DFT results

DFT (r2SCAN) gives ZrTiN [Pmn21, #31] a density of states within about 0.4 eV of the Fermi level of 0.484 states/eV per atom.